We ran DFT-r2SCAN on Si-terminated fluorite NiSi2(111) under a thin melt-quenched Al2O3 layer (layer of 50 atoms per nm², mean of 2 samples, cut with its top layer 0.78 Å above the next (Ni) layer, 151 Å² surface cell) (remark: a learned potential made the layer) and found that its mean length of the Ni–Al bonds joining the added atoms to the substrate is 2.54 angstrom, its mean length of the Si–Al bonds joining the added atoms to the substrate is 2.59 angstrom and its mean length of the Si–O bonds joining the added atoms to the substrate is 1.71 angstrom.